Within a collision-limit estimate on r2SCAN-D4//PBE0-D3(BJ) with Lindemann falloff, the gas-phase reaction CoH(PF3)4 → CoH(PF3)3 + PF3 (remark: not checked against measurements) is found to have a log k upper limit (base 10, k in s⁻¹) at 300 °C and 100 Pa N2 of 0.9.
Within ωB97M-V//ωB97X-D3(BJ), the gas-phase dissociative ionization e⁻ + SeCl(OMe) → Se(OMe) + Cl⁺ + 2 e⁻ (remark: not checked against measurements) is found to have a thermodynamic threshold (T = 0 K) of 15.62 eV.
Within r2SCAN+rVV10//rev-vdW-DF2, adsorbed H2O + adsorbed I → adsorbed HI + adsorbed OH on Si-terminated NiSi2(111) (remark: the same calculation in rev-vdW-DF2 missed its lab check; a lower minimum lies just before the saddle; no saddle was found on the path; the top lies below the separated reactants or products) is found to have a proposed-path barrier height with the reactants adsorbed far apart as the zero of energy of 0.23 eV.
Within ωB97M-V/SMD//B3LYP-D4, the intermediate in the aqueous cleavage of the Si-Ge bond of SiH2(GeH3)-GeH3 (a cluster model of SiGe) by water (helped by F⁻) (3 further explicit waters, etchant at 1 mol/L, direct path with no adduct; at this point: with the bond broken and a new group on the center) is found to have an intrinsic atomic orbital partial charge on the central silicon atom of 0.90 e, a leaving-germanium IAO charge of -0.39 e and a Wiberg bond order (WBO) of the new silicon–oxygen bond of 0.75.
Within HSE06 on r2SCAN geometries, an O atom (bonded to 3 Ga; 3.68 Å from the defect) at interstitial H (charge -1; as a hydroxyl; nearest metals Ga at 2.4 Å, Ga at 2.5 Å, Ga at 2.5 Å, Ga at 2.6 Å and Ga at 2.7 Å) in amorphous-phase Ga2O3 (remark: such values missed their lab check; a learned potential made the glass; metals trap two of the electrons, and in HSE06 such forms are almost never as stable as charge +1; includes a lasting rearrangement of the glass) is found to have a ¹⁷O C_Q of 4.13 MHz.
Within r2SCAN+rVV10, a surface Ru atom (bonded to 2 H and 9 Ru, and to N of the adsorbate; level with the adsorbate-free surface's top heavy atom; one of 3 alike) beside intact adsorbed NH on Ru(0001) slab with H adatoms in threefold fcc sites at full monolayer coverage (θ = 0.99 nm⁻²) (remark: at best metastable, as a reacted form is lower; a bond of the surface opens) is found to have a smallest bonded Ru–H distance of 1.84 Å, a maximum bond distance r_max(Ru–H) of 1.85 Å, a min. Ru-Ru bond distance of 2.60 Å, a maximum Ru–Ru bond length of 2.78 Å and a r(Ru_surf–N_ads) of 2.00 Å.
Within r2SCAN+rVV10, the reaction O-H* + Mo(cht)(CO)3 → O-Mo(CO)3(cht·H)* (Mo(cht)(CO)3 = tricarbonyl(cycloheptatriene)molybdenum) on amorphous Al2O3 with 7.2 OH/nm² (A = 1.11 nm² per cell) (remark: this method missed its lab check on barriers; a lower path may exist; one patch of a glass that a learned potential made; the slab has a lower form) is found to have an activation barrier relative to the adsorbed state of 1.40 eV and an apparent activation energy relative to the separated reactants of 0.23 eV.
An ordered monolayer of the amine C18H39N (R-NH2 → RNH2*, R = octadecyl) on clean (001) surface of monoclinic WO3 (molecular coverage 3.69 nm⁻², 2 per periodic cell) was studied in BEEF-vdW on rev-vdW-DF2 geometries (remark: not checked against measurements), where its per-molecule reaction energy ΔE_r (from the uncoated surface and gaseous reactant, ΔE_r < 0 favorable) equals -2.21 eV.